Simulation summary

1. KYO2 (P63/mmc), neutral H interstitial, 32-atom cell: PBEsol displacement d_max of the most displaced host atom 0.170 Å
2. Mg6NiO8 (No. 225), neutral Li at an interstitial site (Li_i), 60 atoms per supercell: r²SCAN displacement d_max of the most displaced host atom 0.276 Å